With DFT (PBEsol), we obtain for Hf2Zr5TiC4N4 (#12) a bulk modulus K of 255 GPa. Calculations on AgZn2MnS4 (#121) with hybrid DFT (HSE06) yield a maximum local spin moment of 4.063 Bohr magnetons. Calculations on the LaCo2Ga5 (100) surface (#71) (film 9.9 angstroms in thickness) with DFT (PBEsol) yield a specific surface energy of 1.4 J/m2. With hybrid DFT (HSE06), we obtain for a Sc_Nb center in D022 niobium trialuminide (#139) (x_Sc = 11.1%) a density of states within about 0.4 eV of the Fermi energy of 0.167 states/eV per atom. With DFT (PBEsol), we obtain for FeCoPt (#107) a lowest zone-centre optic mode frequency (negative when imaginary) of 82.59 1/cm. With MACE-MPA-0 (machine-learned potential), we obtain for an Au_Pd^0 center in YPdAuIn (#216) (relative to the pure elements, supercell of 32 atoms) an E_form of 0.1 eV. Calculations on a Pd_Pt center in Ru2PtCuAl2 (#123) (on 1 of 4 sublattice sites) with r2SCAN+SOC yield a density of states within about 0.4 eV of the Fermi energy of 0.788 states/eV per atom. With PET-OMat-S (machine-learned potential), we obtain for Y2CuAgSe4 (#6) a S-wave velocity of the polycrystalline material of 1.989 km/s and an elastic Debye temperature θ_D of 226.6 K. Calculations on a Va_O^0 center (next to 2 La and 2 Lu) in LaY2Lu3O9 (#8) (calculated in a cell of 30 atoms) with DFT (PBEsol) yield a calculated max. energy gap near E_F of 2.620 eV and a calculated E_LUMO − E_HOMO of 0.522 eV. With DFT (r2SCAN), we obtain for an Y_In^0 center in YNi2In (#194) (calculated in a cell of 32 atoms) a density of states within about 0.4 eV of the Fermi energy of 0.644 states/eV per atom. With DFT-LDA, we obtain for the (110) surface of Ti2Mo6Al (C2/m) (8.3 Å film) an electron work function of 4.3 eV. With r2SCAN+rVV10, we obtain for the CaPt2Ga2 (100) surface (#139) (film 6.1 angstroms in thickness) a specific surface energy of 1.3 J/m2. Calculations on a (110) slab of Sc2ZrZn (approximately 9 Å thick, indexed in the ordered unit cell, with Al on the outermost Sc sites) with DFT (PBEsol) yield an electron work function of 3.8 eV. Calculations on a Pd_Ru center in CsCl-type ruthenium monosilicide (on 1 of 16 sublattice sites) with hybrid DFT (HSE06) yield a density of states within about 0.4 eV of the Fermi energy of 0.197 states/eV per atom. With MACE-MPA-0 (machine-learned potential), we obtain for the In2GaTe3 (100) surface (#139) (film 6.4 angstroms in thickness) a specific surface energy of 0.3 J/m2. Calculations on an Ag_Bi center in Ni2In2Bi (#156) (on 1 of 6 sublattice sites) with hybrid DFT (HSE06) (remark: doubtful: it includes the strain energy of another functional's geometry) yield a substitution energy of -0.6 eV. With DFT (r2SCAN), we obtain for a neutral Se vacancy (next to 3 Cd and 1 Mg) in MgCd4S3Se2 (P1) (30-atom cell) a mean outward NN displacement Δr around the defect of -0.322 Å and a displacement d_max of the most displaced host atom of 0.660 Å. With PBEsol+SOC, we obtain for an Au_P center in wurtzite-derived Mg2PN3 (x_Au = 16.7%) (remark: doubtful: the moment doesn't fit the electron count, so bands are partly filled on this k-mesh) a cell spin magnetic moment of 1.802 Bohr magnetons, a maximum local spin moment of 0.400 Bohr magnetons and a largest magnitude of the atomic orbital moment μ_L of 0.098 Bohr magnetons. Calculations on a neutral Fe-on-Pb antisite in Sr2FePbO6 (P21/c) (40-atom cell) with DFT (PBEsol) (remark: not the ground state) yield a density of states within about 0.4 eV of the Fermi energy of 0.229 states/eV per atom, a spin polarisation in the vicinity of the Fermi level of -23.10 %, a cell spin magnetic moment of 17.54 Bohr magnetons and a maximum local spin moment of 2.905 Bohr magnetons. With r2SCAN+SOC, we obtain for CoNi2B (Cmcm) a density of states within about 0.2 eV of the Fermi energy of 0.711 states/eV per atom, a maximum local spin moment of 1.605 Bohr magnetons and a largest magnitude of the atomic orbital moment μ_L of 0.069 Bohr magnetons. Calculations on YCu2Ga2 (#129) with PET-OMat-S (machine-learned potential) yield an atomic volume of 17 Å3/atom. Calculations on a C_i^0 center in Sr2Ti2O5 (#123) (relative to the pure elements, supercell of 36 atoms) with hybrid DFT (HSE06) (remark: doubtful: it includes the strain energy of another functional's geometry) yield an E_form of 0.5 eV. Calculations on the RbMgBi (100) surface (#129) (film 9.9 angstroms in thickness) with DFT-LDA yield an electron affinity (EA) of 3.1 eV. With hybrid DFT (HSE06), we obtain for a Bi_In center in thortveitite-type indium disilicate (on 1 of 6 sublattice sites) a calculated max. energy gap near E_F of 4.441 eV and a calculated E_LUMO − E_HOMO of 4.441 eV.